tetragonal Li6O2ClBr [No. 123], -2% isotropic strain within the (001) plane | MACE-MPA-0 (machine-learned potential) | energy relative to the unstrained cell 3.536 meV/atom | mean in-plane stress, positive in tension -2.333 GPa
monoclinic PtRuGeSi [No. 4], (010) in-plane biaxial strain of -2.25%, no out-of-plane cell relaxation | MACE-MPA-0+D3(BJ) (machine-learned potential) | energy relative to the unstrained cell 25.14 meV/atom | mean in-plane stress, positive in tension -14.24 GPa
monoclinic HfCdCu2O4 [No. 12], +3% isotropic strain within the (001) plane | MACE-MPA-0 (machine-learned potential) | energy relative to the unstrained cell 16.71 meV/atom | mean in-plane stress, positive in tension 5.981 GPa
tetragonal BiNb [No. 109], -0.8% isotropic strain within the (001) plane | DFT-LDA | energy relative to the unstrained cell 1.905 meV/atom | mean in-plane stress, positive in tension -1.736 GPa
orthorhombic AlGa2As2Sb [No. 44], uniaxial strain ε = -0.75% along [100] | DFT (PBEsol) | energy relative to the unstrained cell 0.468 meV/atom | uniaxial stress, positive in tension -0.755 GPa
NbSnS2Se2 [P2/m], -2.4% biaxial strain in the (100) plane, other dimensions held | DFT-LDA (remark: doubtful) | energy relative to the unstrained cell 11.28 meV/atom
rhombohedral ordered Sn0.5Ge0.5 [No. 166], +3% isotropic strain within the (0001) plane | PET-MAD-S 1.6 (machine-learned potential) | energy relative to the unstrained cell 13.28 meV/atom | mean in-plane stress, positive in tension 2.409 GPa
monoclinic Mo3W2Ta [No. 6], +1.5% uniaxial deformation along [100], cell otherwise fixed | EAM (force field) | energy relative to the unstrained cell 4.704 meV/atom | uniaxial stress, positive in tension 6.130 GPa
MgCdZnO3 [P3m1], +1% biaxial strain in the (11-20) plane | SevenNet-0 (machine-learned potential) | energy relative to the unstrained cell 1.655 meV/atom | mean in-plane stress, positive in tension 2.364 GPa
orthorhombic Ga2In2SeTe3 [No. 25], strained +1.5% in shear between [001] and [100] | MACE-MPA-0 (machine-learned potential) | energy relative to the unstrained cell 0.508 meV/atom | shear stress 0.397 GPa
monoclinic Ga4P2AsSb [No. 8], strained +1.5% in shear between [100] and [010] | DFT (PBE) | energy relative to the unstrained cell 0.533 meV/atom | shear stress 0.490 GPa
rhombohedral ordered Mg0.4Zn0.6O [No. 166], uniaxial strain ε = +1% along [11-20] | PET-OMAD-S (machine-learned potential) | energy relative to the unstrained cell 0.700 meV/atom | uniaxial stress, positive in tension 2.334 GPa
orthorhombic TiBaO3, (001) in-plane biaxial strain of +1%, no out-of-plane cell relaxation | rigid-ion Morse (force field) (remark: doubtful) | energy relative to the unstrained cell 3.119 meV/atom | mean in-plane stress, positive in tension 3.792 GPa
tetragonal ordered In0.5Ga0.5N [No. 115], uniaxial strain ε = +2% along [110] | DFT (PBEsol) | energy relative to the unstrained cell 1.999 meV/atom | uniaxial stress, positive in tension 2.456 GPa
MoSe2, atomically thin sheet, -0.5% uniaxial strain along the shortest lattice vector | PET-MAD-S 1.6 (machine-learned potential) | energy relative to the unstrained cell 0.267 meV/atom | uniaxial stress, positive in tension -0.516 N/m
cubic Fe3Mn [No. 221], (001) in-plane biaxial strain of +1.5%, no out-of-plane cell relaxation | MACE-MPA-0 (machine-learned potential) | energy relative to the unstrained cell 3.630 meV/atom | mean in-plane stress, positive in tension 3.451 GPa
rhombohedral ordered Si1.5Ge1.5N4 [No. 146], uniaxial strain ε = +3% along [0001] | DFT (PBEsol) | energy relative to the unstrained cell 11.27 meV/atom | uniaxial stress, positive in tension 11.75 GPa
orthorhombic ordered Si0.5Ge0.5 [No. 51], +1.2% isotropic strain within the (100) plane | PW91 | energy relative to the unstrained cell 3.389 meV/atom | mean in-plane stress, positive in tension 2.018 GPa
Ga3Al2As4Sb [R3m], +2.4% biaxial strain in the (0001) plane | DFT-LDA | energy relative to the unstrained cell 12.52 meV/atom | mean in-plane stress, positive in tension 3.427 GPa
TaNbP2 [Imm2], -0.5% uniaxial strain along [100] | r2SCAN meta-GGA | energy relative to the unstrained cell 0.299 meV/atom | uniaxial stress, positive in tension -1.158 GPa
wurtzite GaP, uniaxial strain ε = -1.2% along [11-20] | DFT (PBE) | energy relative to the unstrained cell 1.274 meV/atom | uniaxial stress, positive in tension -1.645 GPa
PtPdSi [P-62m], -0.5% biaxial strain in the (0001) plane | SevenNet-l3i5 (machine-learned potential) | energy relative to the unstrained cell 0.405 meV/atom | mean in-plane stress, positive in tension -0.880 GPa
trigonal ScGe2SbTe5 [No. 156], -3% isotropic strain within the (0001) plane | rev-vdW-DF2 | energy relative to the unstrained cell 14.56 meV/atom | mean in-plane stress, positive in tension -2.731 GPa
orthorhombic MoZr3N4 [No. 65], uniaxial strain ε = +1.5% along [010] | PET-OMAD-S (machine-learned potential) | energy relative to the unstrained cell 3.971 meV/atom | uniaxial stress, positive in tension 7.194 GPa